DFT results

## CaPtP [Pmc21], (110) surface, 7.7 Å film
r2SCAN meta-GGA results
electron affinity: 3.27 eV

## LaSe2 [P21/c], (001) surface, 8.4 Å film
r2SCAN meta-GGA results
electron affinity: 3.55 eV

## Pt4 S3 Se5, two-dimensional crystal
r²SCAN+rVV10 results
remark: doubtful
electron affinity: 4.24 eV

## Cd3SSeTe [Imm2], (100) surface, 4.4 Å film
DFT (PBEsol) results
electron affinity: 3.73 eV

## Mo1 S1 Se3 W1 [No. 10], two-dimensional crystal, 2 layers
MS1 results
electron affinity: 4.03 eV

## Hf1 S1 Se1 [No. 12], two-dimensional crystal, 3 layers
HSE06+D3(BJ) results
electron affinity: 4.98 eV

## O3 Sr1 V1(010) slab [No. 11], 5.9 Å film
r²SCAN+D3(BJ)-ATM results
electron affinity: 2.06 eV

## La1 O4 Ta1(101) slab [No. 88], 4.9 Å film
vdW-DF-C09 results
electron affinity: 2.38 eV

## In4 S1 Se3, Ga substitutional on In (site 1 of 4) in a sheet, 25% Ga
HSEsol+SOC results
electron affinity: 4.22 eV

## α-TeVO₄(001) slab, 12.1 Å film
r²SCAN+rVV10 results
electron affinity: 4.42 eV

## Al1 Cl4 Ga1(001) slab [No. 14], 4.7 Å film
r2SCAN meta-GGA results
electron affinity: 2.41 eV

## LuSbI6 [C2], sheet, 3 layers
r²SCAN+D3(BJ) results
electron affinity: 3.55 eV

## Al2 As1 P1(110) slab [No. 122], 9.8 Å film
HISS results
electron affinity: 4.45 eV

## Bi2 Ca1 O4(001) slab [No. 12], 18.3 Å film
HSE06 hybrid DFT results
electron affinity: 3.15 eV

## F2 Mg1, (110)-oriented slab, about 10 Å thick, with Br for the outermost F
DFT-LDA results
electron affinity: 4.12 eV

## Cl1 I4 Rb5(010) slab [No. 71], 10.8 Å film
r2SCAN meta-GGA results
electron affinity: 1.23 eV

## La2 O6 V1 Zn1(112̄0) slab [No. 148], 11.1 Å film
HSE12 results
remark: doubtful: this k-mesh is coarse for a metal
electron affinity: 3.01 eV

## As1 Cu2 Ga1 Se4(100) slab [No. 121], 14.2 Å film
r2SCAN meta-GGA results
electron affinity: 4.64 eV

## Cu2 Hg1 In2 S5(010) slab [No. 8], 3.9 Å film
r2SCAN meta-GGA results
electron affinity: 4.01 eV

## Mg2Cd2ZnS5 [Imm2], (100) surface, 8.0 Å film
vdW-DF2 results
electron affinity: 4.35 eV

## Cd1 Pb4 S5(001) slab [No. 87], 5.9 Å film
HSE06 hybrid DFT results
electron affinity: 2.58 eV

## BeZnTe2 [Cm], (010) surface, 10.3 Å film
r2SCAN meta-GGA results
electron affinity: 3.35 eV

## Ge1 S1 Se3 Sn1 [No. 8], two-dimensional crystal, 2 layers
PBEsol+D3(BJ) results
remark: doubtful
electron affinity: 5.56 eV

## Au5BiS4 [P-1], (100) surface, 12.1 Å film
HSE06 hybrid DFT results
remark: doubtful: this k-mesh is coarse for a metal
electron affinity: 4.47 eV